First-principles data

AlTa₂O₆ (space group Cmmm, no. 65) by r2SCANh -> electronic dielectric constant 5.72, lowest optical phonon frequency ω_opt(Γ) 58 cm⁻¹, highest Γ-point phonon frequency including LO–TO splitting 924 cm⁻¹